crystal  system  functional  remark  log10 of the rate constant in s⁻¹ at 100 °C  log10 of the rate constant in s⁻¹ at 200 °C  log10 of the rate constant in s⁻¹ at 300 °C  log10 of the rate constant in s⁻¹ at 400 °C
amorphous SiO2 with 4.1 OH per nm²  reaction O-H* + O-TiBr3* → (O)2TiBr2* + HBr (later ligand exchange; following O-H* + TiBr4 → O-TiBr3* + HBr; the grafted Ti is bonded to one O and one OH of the surface), 1.45 nm² cell  transition-state theory on r²SCAN+rVV10  this method missed its lab check on barriers; one patch of a glass that a learned potential made  5.0  6.5  7.4  8.1